Calculated properties

Formula  Case  Functional  Remark  Result
solid Mo(C6H6)(CO)3  molecular crystal, space group P21/m, 2 formula units per primitive cell  PBE0-D4//rev-vdW-DF2  the same calculation in rev-vdW-DF2 missed its lab check on differences between like compounds; melting and decomposition are ignored; this method overstates metal-organics' vapor pressures, on average over tenfold; a very soft mode may overstate the entropy and pressure  log10 of the vapor pressure in Pa (25 °C) -1.8; log10 of the vapor pressure in Pa (75 °C) 0.7; log10 of the vapor pressure in Pa (125 °C) 2.5; log10 of the vapor pressure in Pa (175 °C) 3.9; sublimation temperature at a vapor pressure of 1 Torr 386 K
solid Zr(C8H13O3)4 (C8H13O3 has SMILES CC([O-])=CC(=O)OC(C)(C)C)  2 formula units per primitive cell of the I41/a molecular crystal  r2SCAN-D4//rev-vdW-DF2  the same calculation in rev-vdW-DF2 missed its lab check on differences between like compounds; melting and decomposition are ignored; this method overstates metal-organics' vapor pressures, on average over tenfold; a very soft mode may overstate the entropy and pressure  log10 of the vapor pressure in Pa (25 °C) -8.1; log10 of the vapor pressure in Pa (200 °C) 3.0; log10 of the vapor pressure in Pa (250 °C) 4.8; log10 of the vapor pressure in Pa (300 °C) 6.2; sublimation temperature at a vapor pressure of 1 Torr 452 K
CdCl2(s)  layered structure, space group R-3m, 1 formula unit per primitive cell  rev-vdW-DF2  this method missed its lab check on differences between like compounds; melting and decomposition are ignored; this functional's sublimation energies depend on the pseudopotentials  log10 of the vapor pressure in Pa (25 °C) -13.9; log10 of the vapor pressure in Pa (400 °C) 1.3; log10 of the vapor pressure in Pa (450 °C) 2.2; log10 of the vapor pressure in Pa (500 °C) 2.9; sublimation temperature at a vapor pressure of 1 Torr 720 K
Mo4F20(s)  molecular solid crystallizing in C2/m, primitive cell containing 1 formula unit  r2SCAN+rVV10//rev-vdW-DF2  the same calculation in rev-vdW-DF2 missed its lab check on differences between like compounds; melting and decomposition are ignored; the crystal's vibrations may need more k-points; a very soft mode may overstate the entropy and pressure  log10 of the vapor pressure in Pa (-75 °C) -16.5; log10 of the vapor pressure in Pa (-25 °C) -9.2; log10 of the vapor pressure in Pa (25 °C) -4.4; sublimation temperature at a vapor pressure of 1 Torr 413 K